## HfSiO4 (I41/amd), Si on Hf's site next to a vacancy of O, charge -1, spin 1/2, about C1 symmetry, nucleus: Hf with 7 O at 2.06 to 2.32 Å, 3.92 Å from the atom with the most spin
HSE06 results
remark: the isotropic part lacks core polarization
isotropic hyperfine coupling constant of ¹⁷⁷Hf: 2.11 MHz
¹⁷⁷Hf dipolar HFC A_dip (A∥ = A_iso + 2A_dip): 0.76 MHz

## polar orthorhombic HfO2 (Pca2_1, No. 29), scandium substitutional on hafnium, charge +1, spin 1, about C1 symmetry, nucleus: Hf with 7 O at 2.09 to 2.22 Å, 2.14 Å from the atom with the most spin
r²SCAN on HSE06 geometries results
remark: a lower, rearranged state exists; the electron may be partly the host's own; the isotropic part lacks core polarization
isotropic hyperfine coupling constant of ¹⁷⁷Hf: -10.1 MHz
¹⁷⁷Hf dipolar HFC A_dip (A∥ = A_iso + 2A_dip): -0.39 MHz

## ordered Hf0.5Zr0.5O2 (Pc, No. 7), yttrium substitutional on zirconium adjacent to an oxygen monovacancy, polar orthorhombic phase, Hf and Zr in alternate (001) planes, charge +2, spin 1/2, on the O site with 1 Hf and 2 Zr at a mean 2.11 Å, about C1 symmetry, nucleus: Hf with 7 O at 2.07 to 2.24 Å, 2.11 Å from the atom with the most spin
DD-PBE0 on HSE06 geometries results
remark: the isotropic part lacks core polarization
isotropic hyperfine coupling constant of ¹⁷⁷Hf: -15.2 MHz
¹⁷⁷Hf dipolar HFC A_dip (A∥ = A_iso + 2A_dip): -0.35 MHz

## monoclinic Ga2O3, calcium substitutional on gallium adjacent to a hafnium substitutional on gallium, charge +1, spin 1/2, on the Ga site with 6 O at a mean 2.00 Å and the Ga site with 6 O at a mean 2.00 Å, about C1 symmetry, nucleus: Hf with 6 O at 1.96 to 2.16 Å, part of the defect, 5.16 Å from the atom with the most spin
DD-PBE0 on HSE06 geometries results
remark: the isotropic part lacks core polarization
isotropic hyperfine coupling constant of ¹⁷⁷Hf: -0.01 MHz
¹⁷⁷Hf dipolar HFC A_dip (A∥ = A_iso + 2A_dip): 0.02 MHz

## α-Al2O3, hafnium substitutional on aluminum adjacent to a hydrogen interstitial defect, charge -1, spin 1/2, about C1 symmetry, nucleus: Hf with 1 H at 1.76 Å and 6 O at 2.07 to 2.21 Å, part of the defect and with the most spin
PBEsol on HSE06 geometries results
remark: hardly checked against measurements for such a metal; the orbital term is left out, and may be large; the isotropic part lacks core polarization
isotropic hyperfine coupling constant of ¹⁷⁷Hf: -37.3 MHz
¹⁷⁷Hf dipolar HFC A_dip (A∥ = A_iso + 2A_dip): 15.1 MHz

## 2H-AlN, hafnium substitutional on aluminum adjacent to a zirconium substitutional on aluminum, charge -1, spin 1/2, about Cs symmetry, nucleus: Hf with 5 N at 2.08 to 2.86 Å, part of the defect, 2.78 Å from the atom with the most spin
PBEsol on HSE06 geometries results
remark: hardly checked against measurements for such a metal; the isotropic part lacks core polarization
isotropic hyperfine coupling constant of ¹⁷⁷Hf: 22.8 MHz
¹⁷⁷Hf dipolar HFC A_dip (A∥ = A_iso + 2A_dip): 13.7 MHz